Ti$_6$NiAs$_2$, (10$\bar{1}$0)-cut slab, about 12 Å thick (on the ordered crystal's own axes), with Hf for the outermost Ti; HSE06; net magnetization 0.26 μB/atom